Computed values

amorphous HfO2 with 6.7 OH per nm², reaction O-H* + Hf(NMe2)4 → O-Hf(NMe2)3* + HNMe2 (Hf(NMe2)4 = tetrakis(dimethylamido)hafnium) at a full inhibitor layer of (3-aminopropyl)triethoxysilane (bound by APTES + H* → SiC7H18NO2* + C2H6O; 1.7 per nm²), 1.19 nm² cell, gas at 10 Pa
functional: transition-state theory on optB88-vdW//r²SCAN+rVV10
remark: not checked against measurements; from a constrained structure, not a true saddle; one patch of a glass that a learned potential made; the separated products may be too high; the true top may be higher; with estimated vibrations
log10 of the net rate per site in s⁻¹, ignoring competing reactions (150 °C): -10.9
log10 of the net rate per site in s⁻¹, ignoring competing reactions (250 °C): -9.8
log10 of the net rate per site in s⁻¹, ignoring competing reactions (350 °C): -9.1

TiN(111), with a full layer of NH in the places of the next N, reaction N-H* + Hf(NEtMe)4 → N-Hf(NEtMe)3* + HNEtMe (Hf(NEtMe)4 = tetrakis(ethylmethylamido)hafnium), 1.47 nm² cell, gas at 10 Pa
functional: transition-state theory on rev-vdW-DF2//r²SCAN+rVV10
remark: this method missed its lab check on sticking probabilities; from a constrained structure, not a true saddle; with estimated vibrations
log10 of the net rate per site in s⁻¹, ignoring competing reactions (150 °C): -12.3
log10 of the net rate per site in s⁻¹, ignoring competing reactions (250 °C): -11.4
log10 of the net rate per site in s⁻¹, ignoring competing reactions (350 °C): -10.7
log10 of the net rate per site in s⁻¹, ignoring competing reactions (450 °C): -10.2

OH-terminated amorphous SiO$_{2}$ (4.1 OH nm⁻²), reaction [C8H17O3P]H* + Ru(EtCp)2 → [C8H17O3P]Ru(EtCp)* + EtCpH (Ru(EtCp)2 = bis(ethylcyclopentadienyl)ruthenium) at a full inhibitor layer of octylphosphonic acid (bound by OctPO3H2 + OH* → PC8H18O3* + H2O; 4.1 per nm²), 1.45 nm² cell, gas at 10 Pa
functional: transition-state theory on ωB97M-V//r²SCAN+rVV10
remark: not checked against measurements; from a constrained structure, not a true saddle; one patch of a glass that a learned potential made; the final products' energy is unknown; the slab has a lower form; with estimated vibrations
log10 of the net rate per site in s⁻¹, ignoring competing reactions (150 °C): -64.8
log10 of the net rate per site in s⁻¹, ignoring competing reactions (250 °C): -53.1
log10 of the net rate per site in s⁻¹, ignoring competing reactions (350 °C): -45.0